Simulation summary

O2 adsorbed on fluorinated α-Al2O3(0001), with 5.1 terminal F and 5.1 bridging F per nm², coverage 0.73 per nm², intact; r2SCAN+rVV10; shortest nonbonded distance from adsorbate O to surface Al 3.04 Å; largest change in O-O bond length on adsorption -0.002 Å